VFe2Pt2 (space group C2/m), (001) surface, 8.5 Å film; PBEsol (remark: doubtful); electron work function 4.81 eV
CaAs2 (001) surface (space group Pnma), d_slab = 20.7 Å; PBEsol; electron work function 3.50 eV